Simulation summary

Formula  Case  Functional  Remark  0 K thermochemical limit for the reaction [eV]
dissociative electron attachment to gas-phase CF3COOH forming OH⁻ and CF3CO  parent molecule: trifluoroacetic acid  CCSD(T)//ωB97X-D3(BJ)  not checked against measurements  2.86
dissociative electron attachment to gas-phase Te(OH)2 forming OH⁻ and Te(OH)  -  PBE0-D3(BJ)//ωB97X-D3(BJ)  not checked against measurements  1.19
the gas-phase ion-pair formation e⁻ + nBu → 1-C4H8⁺ + H⁻ + e⁻  parent molecule: butyl radical  CCSD(T)//ωB97X-D3(BJ)  not checked against measurements  10.22
gas-phase dissociative electron attachment e⁻ + TiCp(OH)3 → Ti(OH)3⁻ + Cp  -  ωB97M-V//ωB97X-D3(BJ)  not checked against measurements  2.60
gas-phase dissociative electron attachment e⁻ + Mo(MeCp)(CO)2 → Mo(MeCp)(CO)⁻ + CO  -  PBE0-D3(BJ)//ωB97X-D3(BJ)  not checked against measurements; a ground state's spin is unsure  1.47
gas-phase dissociative ionization e⁻ + SH(NEt2) → S(NEt2)⁺ + H + 2 e⁻  -  B2GP-PLYP-D3(BJ)//ωB97X-D3(BJ)  not checked against measurements  10.20
gas-phase dissociative electron attachment e⁻ + Rh(dmae) → Rh⁻ + dmae  dmae: 2-dimethylaminoethoxo  ωB97M-V//ωB97X-D3(BJ)  not checked against measurements; a ground state's spin is unsure; spin-contaminated; an atom's spin-orbit lowering may be too small  2.40
gas-phase DEA reaction CHI + e⁻ → CI⁻ + H  -  PBE0-D3(BJ)//ωB97X-D3(BJ)  not checked against measurements; a ground state's spin is unsure  1.54
formation of the As(OH)⁺/OH⁻ ion pair in electron collisions with free As(OH)2 molecules  -  CCSD(T)//ωB97X-D3(BJ)  not checked against measurements  10.15
gas-phase ion-pair formation e⁻ + HfCl4(thf) → HfCl4⁻ + THF⁺ + e⁻  thf: tetrahydrofuran  B2GP-PLYP-D3(BJ)//ωB97X-D3(BJ)  not checked against measurements  9.32
gas-phase dissociative ionization e⁻ + SnCl4(SMe2) → SnCl3(SMe2)⁺ + Cl + 2 e⁻  -  ωB97M-V//ωB97X-D3(BJ)  not checked against measurements  10.12
gas-phase dissociative ionization e⁻ + Zr(OMe)4(CO) → Zr(OMe)3(CO)⁺ + OCH3 + 2 e⁻  -  PBE0-D3(BJ)//ωB97X-D3(BJ)  not checked against measurements  9.66
dissociative (e,2e) ionization of gas-phase V(SH) to SH⁺ and neutral V  -  ωB97M-V//ωB97X-D3(BJ)  not checked against measurements; a ground state's spin is unsure  13.51
electron-induced dipolar dissociation of gaseous GeHFCl into F⁻ and GeHCl⁺  -  ωB97M-V//ωB97X-D3(BJ)  not checked against measurements  9.79
electron-induced dipolar dissociation of gaseous MoHCl4 into H⁻ and MoCl4⁺  -  B2GP-PLYP-D3(BJ)//ωB97X-D3(BJ)  not checked against measurements  9.39
the gas-phase dissociative electron attachment e⁻ + MgBr(OH) → Mg(OH) + Br⁻  -  CCSD(T)//ωB97X-D3(BJ)  not checked against measurements  0.92
gas-phase dissociative electron attachment e⁻ + Si(vinyl)2 → Si(vinyl)⁻ + C2H3  -  r²SCAN-D4//ωB97X-D3(BJ)  not checked against measurements  2.04
gas-phase DI channel e⁻ + H2O2 → 2e⁻ + HO2⁺ + H  parent molecule: hydrogen peroxide  ωB97M-V//ωB97X-D3(BJ)  -  14.81
gas-phase DI channel e⁻ + TiOCl2 → 2e⁻ + TiOCl⁺ + Cl  -  CCSD(T)//ωB97X-D3(BJ)  not checked against measurements; some of this molecule's thresholds have a large triples correction  12.60
gas-phase dissociative electron attachment e⁻ + 4-NCC6H4NH2 → C7H4N (SMILES N#Cc1cc[c]cc1) + NH2⁻  parent molecule: 4-aminobenzonitrile  ωB97M-V//ωB97X-D3(BJ)  not checked against measurements  3.92
gas-phase dissociative ionization e⁻ + Ru(cod)(CO)3 → Ru(cod)(CO)2⁺ + CO + 2 e⁻  cod: 1,5-cyclooctadiene  ωB97M-V//ωB97X-D3(BJ)  not checked against measurements  7.59
the gas-phase ion-pair formation e⁻ + BEtCl2 → BCl2⁻ + C2H5⁺ + e⁻  -  CCSD(T)//ωB97X-D3(BJ)  not checked against measurements  11.04
gas-phase dissociative ionization e⁻ + InMe2(CH2Ph) → InMe2 + CH2Ph⁺ + 2 e⁻  -  B2GP-PLYP-D3(BJ)//ωB97X-D3(BJ)  not checked against measurements  9.40
gas-phase ion-pair formation e⁻ + SiCpH2 → SiH2⁺ + Cp⁻ + e⁻  -  ωB97M-V//ωB97X-D3(BJ)  not checked against measurements  9.16